DFT results

formula, symmetry, system, method, remark, result
"a-SiO2 surface, OH coverage 4.1 nm⁻²", -, "etch step (*O)3Si(OH) + HBr(g) → (*O)3SiBr + H2O(g) (HBr replacing OH), at a site where one Si atom starts bonded to O at 1.59, O at 1.61, O at 1.64, O at 1.65 Å, 1.45 nm² cell", transition-state theory on ωB97M-V//r2SCAN+rVV10, "r2SCAN+rVV10 missed its lab check on barriers; a lower path may exist; one patch of a glass that a learned potential made; one site of one small amorphous model; the surface is metastable, as it has a lower form", "log10(rate/s⁻¹) per free site, from the gas at 1 Torr and 25 °C -14.9; log10(rate/s⁻¹) per free site, from the gas at 1 Torr and 250 °C -7.4; log10(rate/s⁻¹) per free site, from the gas at 1 Torr and 600 °C -3.3; log10 of the first-order rate constant in s⁻¹ for reaction of the adsorbed reactant at 25 °C -10.1; log10 of the first-order rate constant in s⁻¹ for reaction of the adsorbed reactant at 250 °C -0.2; log10 of the first-order rate constant in s⁻¹ for reaction of the adsorbed reactant at 600 °C 5.1"
polar orthorhombic (Pca21) HfO2 with Si on 6.25% of the cation sites, -, "(111) film at -1% biaxial strain, one quasi-random Hf30Si2O64 cell, uniform polarization reversal with oxygen crossing the cation planes, through Pbcm", r2SCAN, the same calculation in r2SCAN+rVV10 missed its lab check; real films switch at far lower fields, "intrinsic coercive field for forward switching, from the steepest slope of the energy path 21.1 MV/cm; intrinsic coercive field for backward switching, from the steepest slope of the energy path 19.3 MV/cm"
4H-silicon carbide, P6_3mc, "pair made of a missing carbon atom and phosphorus at the silicon position, 4H polytype, charge +2, spin 1/2, on the quasi-cubic site of C and the quasi-cubic site of Si, about C3v symmetry, nucleus: Si with 3 C at 1.85 to 1.86 Å, 3.25 Å from the atom with the most spin, mean of 3 alike", HSE06, the isotropic part lacks core polarization, smallest-magnitude principal value of the ²⁹Si hyperfine tensor -34.2 MHz; intermediate-magnitude principal value of the ²⁹Si hyperfine tensor -35.7 MHz; largest-magnitude principal value of the ²⁹Si hyperfine tensor -56.9 MHz
"GaN, layered hexagonal, buckling suppressed by constraint, Gd dopant on 8.33% of cation sites", -, "clamped to the wurtzite phase's (0001) plane at +1% biaxial strain, one quasi-random Ga44Gd4N48 cell", r2SCAN, not checked against measurements, ΔE vs. wurtzite film 463.2 meV per formula unit
an isolated pair of neutral Al and Se atoms, -, "lowest electronic state found, head-on collision, by centre-of-mass energy", scalar-relativistic PBE0, not checked against measurements, distance of closest approach at 1 eV 1.655 Å; distance of closest approach at 3 eV 1.590 Å; distance of closest approach at 10 eV 1.443 Å; distance of closest approach at 30 eV 1.225 Å; distance of closest approach at 100 eV 0.931 Å; distance of closest approach at 300 eV 0.700 Å
an isolated pair of neutral V and Cd atoms, -, "lowest electronic state found, relative to the separate atoms", scalar-relativistic ωB97M-V, not checked against measurements, interatomic potential at 1.2 Å 62.42 eV; interatomic potential at 1.3 Å 42.30 eV; interatomic potential at 1.4 Å 28.61 eV; interatomic potential at 1.5 Å 19.49 eV; interatomic potential at 1.6 Å 13.38 eV; interatomic potential at 1.8 Å 6.376 eV
bare W(110), -, "reaction Zr(NMe2)4 → Zr(NMe2)3* + NMe2* (Zr(NMe2)4 = tetrakis(dimethylamido)zirconium) at a full inhibitor layer of acetic acid (bound by AcOH → C2H3O2* + ½ H2; 7.4 per nm²), less one molecule per cell,, 1.48 nm² cell, gas at 10 Pa", transition-state theory on optB88-vdW//r2SCAN+rVV10, "not checked against measurements; a higher saddle may lie on the way; from a constrained structure, not a true saddle; the inhibitors move aside, over an unknown barrier; the product can fall back, so it assumes a further step that takes 1 s; with estimated vibrations", "log10 of the net rate per site in s⁻¹ at 150 °C, ignoring competing reactions -36.3; log10 of the net rate per site in s⁻¹ at 250 °C, ignoring competing reactions -30.7; log10 of the net rate per site in s⁻¹ at 350 °C, ignoring competing reactions -28.4"
amorphous InGaZnO4, -, "Zn atom (bonded to 5 O; 2.90 Å from the defect) at interstitial H (charge +1; as a hydroxyl; nearest metals Zn at 2.3 Å, Zn at 2.6 Å, Zn at 2.6 Å, Zn at 2.7 Å and Ga at 2.8 Å)", HSE06 on r2SCAN geometries, "such values missed their lab check; a learned potential made the glass; the sign means little, as η is near 1", QCC C_Q for Zn-67 -17.3 MHz
hexagonal cadmium sulfide, -, carbon at the cadmium position, DD-RSH-CAM, -, "PL FWHM (300 K, electron capture, initial charge +2) 0.39 eV"
amorphous Zn2SiO4, -, "reaction Si-O + HF → Si-F + H-O of one molecule with one Si-O bond, at the bond with the lowest transition state found", PBE0-D3(BJ) on r2SCAN+rVV10 geometries, "barely checked against measurements; a learned potential made the glass; probably about 0.2 eV too low, to judge by coupled cluster on molecules; the search is unsure in glasses with a metal; the molecule may have easier ways to react; a higher saddle may lie on the way; the molecule is no longer intact at the start", E_act with respect to the molecule's most favorable state next to the bond 0.68 eV
clean NiSi(010) slab (Miller indices referred to the Pnma cell with b shortest), -, "surface Si atom (bonded to 4 Ni and Si, and to N of the adsorbate; level with the adsorbate-free surface's top heavy atom) beside intact adsorbed HNEt2, coverage 0.89 per nm²", r2SCAN ΔSCF on r2SCAN+rVV10 geometries, "its lab check passed, but had no case like this; the thin slab distorts; the surface is metastable, as it has a lower form", "Si 2p3/2 core-level binding energy (CLBE, Fermi-level reference, aligned to one measured peak) 99.81 eV; Si 2p3/2 CLS relative to the substrate component 0.25 eV; initial-state contribution to the substrate-referenced silicon 2p3/2 binding-energy shift 0.16 eV; final-state term of ΔEB(Si 2p3/2) relative to the substrate peak 0.09 eV"
"NH2/H-terminated AlN(10-10) (one NH2 on each surface Al, one H on each surface N)", -, "band of the scissor of NH2 bonded to Al (6 modes per cell) at the reacting site before the step N-H* + MoO2Cl2 → N-MoO2Cl* + HCl, 0.9 nm² cell", rev-vdW-DF2, -, intensity-weighted band center in the harmonic approximation 1518 cm^-1
bare Cu(111), -, "reaction CoCp2 → C10H9Co* + H* (by C-H scission; CoCp2 = bis(cyclopentadienyl)cobalt) at a full inhibitor layer of acetylacetone (enol) (bound by Hacac → C5H7O2* + ½ H2; 2.7 per nm²), less one molecule per cell,, 1.48 nm² cell", r2SCAN+rVV10, "not checked against measurements; the inhibitors move aside, over an unknown barrier", "energy of the transition state with respect to the separated reactants 0.12 eV; activation barrier relative to the adsorbed state 1.18 eV; increase in TS energy caused by the inhibitor, relative to the uninhibited surface, each at its best site 0.25 eV; energy change of reaction from isolated reactants to adsorbed products -0.78 eV"
gas-phase ligand-exchange reaction SiBr4 + Zn(C2H5)2 → SiBr3CH2CH3 + Zn(C2H5)Br, -, -, r2SCAN-D4//ωB97X-D3(BJ), not checked against measurements, singlet TS enthalpy relative to isolated reactants (T = 298 K) 77.7 kJ/mol
reactant complex (RC) for Si(OCH3)3(CH2CH2CH3) + HOSiH2OSiH2OH → Si(OCH3)2(CH2CH2CH3)(OSiH2OSiH2OH) + CH3OH in the gas phase, -, singlet; second reactant: a molecular model of a pair of neighbouring silanols; surface modeled: silica, ωB97M-V//ωB97X-D3(BJ), not checked against measurements, ΔH_298 with respect to the isolated reactants -57.1 kJ/mol
NiCp2 adsorbed on bare RuAl(110), -, "coverage 1.00 per nm², intact", rev-vdW-DF2, "partly dissociated, with a bond stretched by over 18%", shortest Ni_ads–Ru_surf bond distance 2.49 Å
O vacancy in amorphous In–Ga–Zn–O with a cation ratio In:Ga:Zn of 3:1:2, -, 168-atom sample no. 6, r2SCAN, a learned potential made the glass; not checked against measurements; the RPA puts such levels lower in energy; corrected for the glass's own relaxation, "E_CBM − ε(+2/0), each charge state in its own ground-state site -0.49 eV"
W5 cluster on Pt(111), -, unreacted with the surface, RPBE, the same calculation in r2SCAN+rVV10 missed its lab check; rests on an intact structure that is metastable against reacting with the surface, energy of the heaped or upright form less the flat-lying form 0.01 eV
sinoite (disilicon dinitride oxide), -, "pair made of a missing silicon atom and a missing oxygen atom, charge 0, spin 1, about C1 symmetry, nucleus: Si with 1 O at 1.64 Å and 3 N at 1.71 to 1.74 Å, 4.55 Å from the atom with the most spin", PBEsol on HSE06 geometries, the ground state is unsure, atomic spin population (Voronoi partitioning) 0.018 electrons
the gas-phase oxygen transfer Ir(acac) + N2O → IrO(acac) + N2, -, acac: acetylacetonate, ωB97X-D3(BJ), -, entropy change from separated reactants to the transition state on the singlet potential energy surface at 298 K and 1 bar -151.6 J/(mol K); ΔZPVE from the separated reactants to the singlet TS -2.3 kJ/mol
otherwise H-passivated Ge(110) surface, -, "reaction SiCl4(g) → SiCl3* + Cl* (dissociative adsorption) at two bonded surface atoms (bare Ge and bare Ge), 1.36 nm² cell", HSE06-D3(BJ)//r2SCAN+rVV10 with a ωB97M-V cluster correction, not checked against measurements, reactant adsorption energy (negative if bound) -0.49 eV; product energy referenced to the separated reactants -1.66 eV
intermetallic Cu3Al, Pmmn, with the a axis shorter than b, RPBE on rescaled r2SCAN geometries, not checked against measurements, area-normalized bulk ballistic conductance G_bal/A along [010] at 300 K 0.953 ×10¹⁵ S/m²
reaction AlH2(Cp)* → AlH2* + (Cp)* on Al-terminated Al3Ta(110), -, -, optB88-vdW//rev-vdW-DF2, this method puts whole depositions too far uphill, "reaction energy relative to isolated adsorbed species, without coadsorbate interactions 0.67 eV"
"SrTiO3 (perovskite, 4 f.u. cell, 1 Sc in place of Ti, 1 F in place of O)", -, "lowest arrangement found, stress-free, space group P1, pseudocubic axes a ≤ b ≤ c", PBEsol on r2SCAN+rVV10 geometries, this method missed its lab check, a-axis high-frequency permittivity ε∞ 5.52; ε∞ along b 5.05; ε∞ along c 5.45